- BaB2S4 (R-3): r²SCAN+rVV10 shifted to the HSE06 gap absorption threshold for vertical transitions at α = 1 μm⁻¹ 3.97 eV, calculated energy difference ΔE (absorption onset minus band gap) 0.08 eV, absorption threshold for vertical transitions at α = 10 μm⁻¹ 4.10 eV, direct absorption coefficient at 589 nm 0.00 per μm, ideal PCE at 0.5 μm absorber thickness (direct transitions only) 0.0 %
- Mg6Cu16Si7-type Nb₆Ni₁₆Ge₇: r2SCAN (remark: metallic, and in good metals electrons carry most of the heat) carrier thermal conductivity at room temperature according to the Wiedemann–Franz law 7.6 W/(m K), bulk/shear modulus ratio 2.25, compressional wave velocity 6.18 km/s, transverse sound velocity 3.26 km/s, average elastic wave velocity vm 3.65 km/s, Debye temperature 466 K, minimum lattice thermal conductivity κ_min 1.3 W/(m K)
- La₃ScMg (C2/m, #12): r2SCAN electron occupation of the 5d subshell per lanthanum atom 2.6, centre of gravity of the occupied La 5d states with respect to the Fermi energy -1.00 eV, electron occupation of the 4f subshell per lanthanum atom 0.1, centre of gravity of the occupied La 4f states with respect to the Fermi energy -0.60 eV, electron occupation of the 3d subshell per scandium atom 1.7, centre of gravity of the occupied Sc 3d states with respect to the Fermi energy -0.73 eV
- ScZrFeNi (P4mm, #99): r2SCAN electric field gradient Vzz at Sc -0.14 ×10²¹ V/m², Sc-site field-gradient asymmetry parameter 0.00, size of the Sc NMR quadrupolar coupling CQ 0.722 MHz, highest Sc NQR frequency 0.155 MHz, electric field gradient Vzz at Zr 2.62 ×10²¹ V/m², Zr-site field-gradient asymmetry parameter 0.00
- scandium(III) selenide (P3̄m1, #164): HSE06 calculated smallest direct gap 2.79 eV, calculated SOC-corrected band gap 1.90 eV [experiment: Sc2Se3 (Fddd): band gap = 2.13 eV]
- TlMoO2F3 (Imma): r²SCAN+rVV10 mean atoms-in-molecules (AIM) basin volume for Tl 29.1 Å3, mean atoms-in-molecules (AIM) basin volume for Mo 8.9 Å3, mean atoms-in-molecules (AIM) basin volume for O 16.3 Å3, mean atoms-in-molecules (AIM) basin volume for F 13.8 Å3
- PdAu2Ga4 (C2/m): r2SCAN unscreened Drude plasma energy 5.85 eV, minimum unscreened plasma energy over polarizations 4.88 eV, energy of the lowest plasmon mode 12.41 eV, plasmonic quality factor −ε1/ε2 at 633 nm 0.46, solar absorptance of an opaque sample 31 %, fraction of daylight transmitted by a 10-nm-thick film 20 %
- Ca2Ru2Al (Immm): r2SCAN electric field gradient Vzz at Ca -3.54 ×10²¹ V/m², Ca-site field-gradient asymmetry parameter 0.46, size of the Ca NMR quadrupolar coupling CQ 3.49 MHz, highest Ca NQR frequency 0.731 MHz, electric field gradient Vzz at Ru 9.83 ×10²¹ V/m², Ru-site field-gradient asymmetry parameter 0.27
- Zr12PtIn3 (P4/mmm): r2SCAN average net Bader charge per Zr atom 0.59 e, average net Bader charge per Pt atom -2.57 e, average net Bader charge per In atom -1.50 e
- Ag₅Co₃F₁₂ (P6̄2m, #189): r²SCAN+U magnetic moment per atom 0.50 μB/atom
- SbTe3 (C2/m): r²SCAN+rVV10 volume 31.2 Å³/atom
- La₂PdCu₃ (Fmmm, #69): r2SCAN ρλ product along the least favorable axis 16.7 ×10⁻¹⁶ Ω m²
- CsNpTeSe (R3m, #160): HSE06 calculated smallest direct gap 1.81 eV
- Pt9Al2Sb (P4/mmm), 121Sb Mössbauer spectrum: r2SCAN δIS (Sb, rel. to InSb) 0.30 mm/s, quadrupole coupling eQV_zz at the Sb site -2.44 mm/s, electric field gradient Vzz at Sb 5.57 ×10²¹ V/m², Sb-site field-gradient asymmetry parameter 0.00
- La6As3TeSe2 (C2/m): r²SCAN+rVV10 electric field gradient Vzz at Te -1.55 ×10²¹ V/m², Te-site field-gradient asymmetry parameter 0.79, electric field gradient Vzz at Se 0.55 ×10²¹ V/m², Se-site field-gradient asymmetry parameter 0.90
- Y₂Ge (P6̄2m, #189): r2SCAN shear elastic modulus 43.7 GPa, Young's modulus E 108 GPa, Poisson's coefficient ν 0.24, theoretical density 5.36 g/cm^3, bulk modulus of elasticity 68.4 GPa, elastic anisotropy index Aᵁ 0.16